Simulation summary

| Formula | Case | Functional | d_min(Ti_ads-C_surf) [angstrom] |
|---|---|---|---|
| TiCl₄ adsorbed on a bare TiC(100) slab | 0.82 intact molecules per nm² | vdW-DF2 | 1.96 |